Task: estimate the SCAN result for Cu2MgSiS4 (I-42m, no. 121) (remark: doubtful: it includes the strain energy of another functional's geometry).
Answer: formation enthalpy -0.9 eV/atom

Q: What does MACE-MPA-0 (machine-learned potential) give for AlYO3 (P21/m, no. 11)?
A: The formation enthalpy is -3.0 eV/atom.
Measurements on AlYO3 (perovskite, Pnma) find a formation enthalpy of -1813.4 kJ/mol (298 K).

Task: estimate the r2SCAN+rVV10 result for Fe4CoNiB4 (C2/m, no. 12).
Answer: formation enthalpy -0.2 eV/atom

Task: estimate the OFR2 result for Y2RuAl (P4/mmm, no. 123).
Answer: formation enthalpy -0.4 eV/atom

Task: estimate the BLYP result for ZnGeS3 (R-3, no. 148) (remark: doubtful: it includes the strain energy of another functional's geometry).
Answer: formation enthalpy -0.2 eV/atom

Task: estimate the r2SCAN result for In5P3Sb2 (I-4m2, no. 119).
Answer: formation enthalpy -0.3 eV/atom

Q: What does PBEsol give for Ge2N2O (Cmc21, no. 36)?
A: The formation enthalpy is -0.7 eV/atom.

Task: estimate the rev-vdW-DF2 result for Ca2CuIn (P4/mmm, no. 123) (remark: doubtful: it includes the strain energy of another functional's geometry).
Answer: formation enthalpy -0.3 eV/atom

Q: What does r2SCAN give for Zn2InGa3O8 (R-3m, no. 166)?
A: The formation enthalpy is -1.9 eV/atom.

Q: What does MS1 give for TiWSeTe3 (P3m1, no. 156) (remark: doubtful: it includes the strain energy of another functional's geometry)?
A: The formation enthalpy is -0.4 eV/atom.

Q: What does PBEsol give for MgSb2 (I4122, no. 98)?
A: The formation enthalpy is -0.2 eV/atom.

Q: What does HSE06 give for ZrTi2Ag (P4/mmm, no. 123) (remark: doubtful: it includes the strain energy of another functional's geometry)?
A: The formation enthalpy is 0.1 eV/atom.

Task: estimate the PBEsol result for RhCuAl2 (P4/mmm, no. 123).
Answer: formation enthalpy -0.7 eV/atom

Q: What does BEEF-vdW give for Ta2W3CN4 (P-6m2, no. 187)?
A: The formation enthalpy is -0.3 eV/atom.

Q: What does SOGGA give for YIn2Cu3O6 (C2/m, no. 12) (remark: doubtful: it includes the strain energy of another functional's geometry)?
A: The formation enthalpy is -1.5 eV/atom.

Q: What does HSE06 give for Rb2TeF4Br2 (I4/mmm, no. 139)?
A: The formation enthalpy is -2.1 eV/atom.